Computed values

| Compound | System | Theory | Remark | Initial-state Zn 1s binding energy relative to the average for zinc in the defect-free film [eV] | Initial-state Zn 1s core-level shift (CLS) from the same atom's binding energy in the pristine structure [eV] |
|---|---|---|---|---|---|
| glassy InGaZnO4 | Zn atom (bonded to 5 O; 3.62 Å from the defect) at an O vacancy (charge 0; the missing O was bonded to 3 In and 1 Ga; nearest metals Ga at 1.4 Å, In at 1.9 Å, In at 2.2 Å, In at 2.6 Å and Ga at 3.4 Å) | r²SCAN | not checked against measurements; a learned potential made the glass; with the core hole its sign may differ | 0.07 | 0.15 |